Formula & Symmetry & Method & μ_Eu [μB] & μ_Nb [μB] \\
\hline
europium niobium oxide (Eu$_2$Nb$_2$O$_7$) & C2/m, No. 12 & r2SCAN & 6.56 & 0.09 \\